Within PET-OMAD-S (machine-learned potential), the (11-20) surface plane of tantalum niobium tungsten carbide Ta<sub>2</sub>NbWC<sub>4</sub> in R3m (film 7.8 angstroms in thickness) is found to have a surface energy of 3.12 J/m2. The (10-10) surface plane of scandium copper germanide ScCuGe in P-62m (film 11.1 angstroms in thickness) was studied in r2SCAN+SOC, where its work function equals 3.10 eV. Sn substituting for Si in Zr2Si in I4/mcm (1 in 8) was studied in HSEsol, where its density of states within about 0.4 eV of the Fermi level equals 0.390 states/eV per atom. An oxygen dopant on a selenium site (O<sub>Se</sub>) in 2H-niobium diselenide in P6<sub>3</sub>/mmc (site fraction 1/16) was studied in HSE06+D3(BJ) (remark: doubtful: the cells may differ in a second way, such as a distortion that only some of them made, so their differences needn't come from the stated change), where its substitution energy equals -1.68 eV. Within hybrid DFT (HSE06), the (10-10) surface plane of intermetallic Y<sub>3</sub>Co<sub>2</sub> in P-3m1 (film 11.9 angstroms in thickness) (remark: doubtful: it includes the strain energy of another functional's geometry) is found to have a surface energy of 1.52 J/m2. intermetallic Ni<sub>3</sub>PdAu<sub>2</sub>Zn<sub>2</sub> in Fmmm was studied in DFT (r2SCAN), where its mean distance from Pd to its 12 nearest neighbours equals 2.673 Å. Within DFT (r2SCAN), the (110) surface of Hf5Ru4Ni in P4/mmm (9.0 Å film) is found to have a calculated band gap of 0.00 eV. A 2D sheet of TeAsCl in P3m1 (2-layer-thick film) was studied in GLLB-SC, where its calculated smallest direct gap equals 1.086 eV. The (001) surface plane of intermetallic FeNi<sub>2</sub> in Cmcm (film 8.7 angstroms in thickness) was studied in HISS (remark: doubtful: the cells may be in different spin or electronic states, so their differences needn't come from the stated change), where its work function equals 3.95 eV. ordered Mg<sub>0.5</sub>Cd<sub>0.5</sub>Te<sub>0.5</sub>Se<sub>0.5</sub> in Cc was studied in hybrid DFT (HSE06), where its mean distance from Se to its 4 nearest neighbours equals 2.633 Å and its mean distance from Te to its 4 nearest neighbours equals 2.808 Å. Within DFT-PBEsol, the (11-20) surface plane of gold indium antimonide Au<sub>4</sub>In<sub>3</sub>Sb<sub>3</sub> in P3m1 (film 9.1 angstroms in thickness) is found to have a mean distance to the nearest neighbour of 2.749 Å, a distance between the film's outermost nuclei of 7.462 Å and a shortest distance between two atoms of 2.692 Å. Within r2SCAN+rVV10, the (110) surface plane of ScSbSe in P4/nmm (film 8.0 angstroms in thickness) is found to have a work function of 3.94 eV.